zircon-type TbCrO4 was studied in constrained RPA (on r2SCAN's bands without spin), where its J_H (cRPA, frontier d bands) equals 0.39 eV, its energy cost of moving an electron between two ions divided by the hopping broadening of its orbitals equals 4.02, its correlation strength U/W of the frontier d bands from constrained RPA equals 3.57 and its cRPA Hubbard U for the frontier d bands equals 3.8 eV.